SrYAgSSe2 (space group Cmcm) was studied in PBEsol, where its softest optical mode frequency at q = 0 (negative if unstable) equals 55.00 cm-1, its mean clamped-ion dielectric constant equals 7.621, its κ_l,avg (300 K) equals 1.806 W/mK, its average κ_L at 300 K (isotopically pure) equals 1.817 W/mK and its orientationally averaged refractive index in the long-wavelength limit equals 2.761.
Cs3TlF4 (space group R3m) (biaxially strained by -2% in the (0001) plane) was studied in r²SCAN, where its softest optical mode frequency at q = 0 (negative if unstable) equals 32.76 cm-1.
BaTl2 (space group Imma) was studied in PBEsol, where its softest optical mode frequency at q = 0 (negative if unstable) equals 24.38 cm-1.
Within r²SCAN, MgAgCl3 (space group P-31m) is found to have a softest optical mode frequency at q = 0 (negative if unstable) of 20.84 cm-1, a mean clamped-ion dielectric constant of 3.216, an orientationally averaged refractive index in the long-wavelength limit of 1.793 and a refractive index difference n_e − n_o of -0.065.